{"formula": "PtIn2", "sg": "Fm-3m", "xc": "GGA-PBEsol", "bulk modulus [GPa]": 108}
{"formula": "NaYSe2", "sg": "No. 166", "case": "-2.4% biaxial strain parallel to (0001)", "xc": "GGA-PBE", "energy relative to the unstrained cell [meV/atom]": 9.600, "mean in-plane stress, positive in tension [GPa]": -2.524}
{"formula": "aluminium nitride", "case": "+4.5% biaxial strain parallel to (0001)", "xc": "GGA-PBE", "hole mass (harmonic mean over directions) [m_e]": 0.612, "energy relative to the unstrained cell [meV/atom]": 53.34, "mean in-plane stress, positive in tension [GPa]": 16.57}
{"formula": "HgZnS2", "sg": "R3m", "xc": "PET-OMAD-S (machine-learned potential)", "remark": "without LO-TO splitting", "highest zone-center phonon [cm-1]": 323}
{"formula": "NiCuAl3", "sg": "No. 156", "xc": "EAM (force field)", "elastic constant C44 [GPa]": 18.28, "Poisson's ratio (Hill average)": 0.441, "longitudinal speed of sound in a polycrystal [km/s]": 4.895, "transverse speed of sound in a polycrystal [km/s]": 1.590, "elastic Debye temperature [K]": 214.4}
{"formula": "AlB2-type niobium diboride", "case": "+2% (11-20) biaxial strain, out-of-plane dimension fixed", "xc": "PBE+SOC", "density of states within about 0.2 eV of the Fermi level [states/eV per atom]": 0.366, "mean Fermi velocity [10⁵ m/s]": 7.796}
{"formula": "ordered Sn0.5Ge0.5S0.5Se0.5", "sg": "No. 160", "case": "+3% biaxial strain parallel to (0001)", "xc": "GGA-PBEsol", "volume [Å³/atom]": 23}
{"formula": "Zr2Ga", "sg": "No. 140", "xc": "GGA-PBEsol", "density of states within about 0.2 eV of the Fermi level [states/eV per atom]": 0.924, "Drude plasma energy (mean over directions) [eV]": 4.008, "Drude plasma energy (in the basal plane) [eV]": 3.551, "Drude plasma energy (along c) [eV]": 4.794, "resistivity times mean free path, ρλ (mean over directions) [10⁻¹⁶ Ω m²]": 11.97, "resistivity times mean free path, ρλ (in the basal plane) [10⁻¹⁶ Ω m²]": 14.54}